DFT results

VCrFeSi (space group F-43m); r2SCAN; partial DOS of V 3d states at E$_F$ per eV and V atom 0.17; partial DOS of Cr 3d states at E$_F$ per eV and Cr atom 0.97; partial DOS of Fe 3d states at E$_F$ per eV and Fe atom 0.74; partial DOS of Si 3p states at E$_F$ per eV and Si atom 0.023
monoclinic Rh$_2$FeSe$_4$ (space group Cm, #8); r2SCAN; ratio of bulk to shear moduli (K/G) 2.31; longitudinal elastic wave velocity (v$_l$) 4.42 km s⁻¹; transverse sound velocity 2.31 km s⁻¹; Debye sound velocity v$_D$ 2.59 km s⁻¹; Debye characteristic temperature 292 K; κ$_L$,min 0.72 W/m-K
rhombohedral Rh$_3$InCa$_2$O$_8$ (space group R3m, #160); r2SCAN; E(VB) − E(VB−1) 0.41 eV
orthorhombic PaAgRbSe$_3$ (space group Cmcm, #63); r²SCAN+rVV10; Ag–Se nearest-neighbor distance 2.60 Å; Pa–Se nearest-neighbor distance 2.90 Å; Rb–Se nearest-neighbor distance 3.42 Å
rhombohedral SmCeN$_2$ (space group R$\bar{3}$m, #166); r2SCAN; unscreened Drude ħω_p 2.35 eV; smallest principal value of unscreened ħω_p 1.98 eV; lowest plasmon excitation energy 12.80 eV; solar absorptance of an opaque sample 66 %; VLT (10 nm film) 57 %; energy width ΔE of the hyperbolic window 0.00 eV
orthorhombic TiCeF$_6$ (space group Immm, #71); r²SCAN+U; Ti–F nearest-neighbor distance 1.97 Å; Ce–F nearest-neighbor distance 2.29 Å
La6As3P2Te (space group C2/m); r²SCAN+rVV10; unscreened Drude ħω_p 2.77 eV; smallest principal value of unscreened ħω_p 2.64 eV; lowest plasmon excitation energy 0.85 eV; transparency window width above the plasmon energy 0.39 eV; solar absorptance of an opaque sample 67 %; VLT (10 nm film) 47 %
Ti8V2Co (space group C2/m); r2SCAN; volume per atom 15.9 Å^3/atom